| compound | functional | remark | n-type Schottky barrier height [eV] | p-type Schottky barrier height [eV] |
|---|---|---|---|---|
| W(110) (Im-3m)/tetragonal SnO(001) stack | r²SCAN+rVV10 with HSE06 band edges | this method failed a lab check: a barrier's change between two metals on one substrate | 0.00 | 0.24 |